Simulation summary

According to PBEsol on HSE06 geometries, the (Y<sub>Hf</sub>–Zr<sub>Hf</sub>) defect complex in o-hafnium oxide [Pca2<sub>1</sub>] (charge 0, spin 1/2, about C1 symmetry, nucleus: Hf with 7 O at 2.02 to 2.22 Å, 2.2 Å from the atom with the most spin) (remark: the electron may be partly the host's own; the isotropic part lacks core polarization) has an isotropic ¹⁷⁷Hf hyperfine coupling a of -16.3 MHz and an axial ¹⁷⁷Hf hyperfine coupling b (A∥ = a + 2b) of -0.37 MHz.
At the DD-PBE0 on HSE06 geometries level, the (B<sub>Si</sub>–N<sub>O</sub>) defect complex in zircon-type hafnium silicate (charge +3, spin 1/2, about C1 symmetry, nucleus: Hf with 8 O at 2.00 to 2.43 Å, 3.32 Å from the atom with the most spin) (remark: the isotropic part lacks core polarization) shows an isotropic ¹⁷⁷Hf hyperfine coupling a of 19.5 MHz and an axial ¹⁷⁷Hf hyperfine coupling b (A∥ = a + 2b) of 2.69 MHz.
According to hybrid DFT (HSE06), the (Ta<sub>Hf</sub>–H<sub>i</sub>) defect complex in HZO [Pc] (polar orthorhombic phase, Hf and Zr in alternate (001) planes, charge -1, spin 1/2, about C1 symmetry, nucleus: Hf with 7 O at 2.09 to 2.33 Å and 1 H at 2.44 Å, 3.43 Å from the atom with the most spin) (remark: hardly checked against measurements for such a metal; the isotropic part lacks core polarization) has an isotropic ¹⁷⁷Hf hyperfine coupling a of -1.23 MHz and an axial ¹⁷⁷Hf hyperfine coupling b (A∥ = a + 2b) of 1.63 MHz.
According to r2SCAN on HSE06 geometries, the (Hf<sub>Al</sub>–La<sub>Al</sub>) defect complex in corundum (alumina) (charge 0, spin 1/2, about C3 symmetry, nucleus: Hf with 6 O at 2.06 to 2.11 Å, part of the defect and with the most spin) (remark: hardly checked against measurements for such a metal; the orbital term is left out, and may be large; the isotropic part lacks core polarization) has an isotropic ¹⁷⁷Hf hyperfine coupling a of 23.1 MHz and an axial ¹⁷⁷Hf hyperfine coupling b (A∥ = a + 2b) of 6.33 MHz.
At the r2SCAN on HSE06 geometries level, the (Hf<sub>Y</sub>–Zr<sub>Y</sub>) defect complex in cubic yttrium oxide [Ia-3] (charge +1, spin 1/2, on the Y site with 6 O at a mean 2.28 Å and the Y site with 6 O at a mean 2.28 Å, about C1 symmetry, nucleus: Hf with 6 O at 2.09 to 2.13 Å, part of the defect, 4.04 Å from the atom with the most spin) (remark: hardly checked against measurements for such a metal; the isotropic part lacks core polarization) shows an isotropic ¹⁷⁷Hf hyperfine coupling a of 18.6 MHz and an axial ¹⁷⁷Hf hyperfine coupling b (A∥ = a + 2b) of 0.26 MHz.